Computed values

r2SCAN gives Pd3CuAgSb (Pmmm) (1 + 1 superlattice) a mean distance from Cu to its 12 nearest neighbours of 2.793 Å.
r2SCAN gives Cu5 In1 Pb1 Pt5 (Pmmm, orthorhombic) (1:1 superlattice) a mean distance from Cu to its 12 nearest neighbours of 2.754 Å.
PBEsol predicts that Au1 Cu1 Ni6 (P2/m, monoclinic) (1:1 superlattice) has a mean distance from Cu to its 12 nearest neighbours of 2.509 Å and a mean distance from Au to its 12 nearest neighbours of 2.573 Å.